- ordered Mg0.5Zn0.5S0.5Se0.5 (space group No. 25), (010) in-plane biaxial strain of +1.6%: DFT-PBE average electron effective mass 0.18 mₑ
- cubic strontium chloride: DFT-PBEsol average electron effective mass 0.37 mₑ
- HfSiC2 (space group No. 156), (0001) in-plane biaxial strain of -1.6%: TASK average electron effective mass 0.36 mₑ
- A-type Y2O3 (space group P-3m1): RPBE average electron effective mass 0.81 mₑ
- CdPbSe2 (space group No. 115): revPBE average electron effective mass 0.31 mₑ
- zinc-blende ZnSe (space group F-43m): revPBE average electron effective mass 0.11 mₑ; vs lab value: electron mass = 0.14 m_e (zincblende)
- 3C-silicon carbide (space group No. 216), uniaxial strain ∥ [001]: -3%: TPSS (remark: doubtful: the result may have an error that comes from the set-up or the analysis) average electron effective mass 0.30 mₑ; vs lab value: unstrained SiC (zincblende, F-43m): electron mass = 0.31 m_e
- Rb2NaRhF6 (space group No. 225): DFT-PBEsol average electron effective mass 1.84 mₑ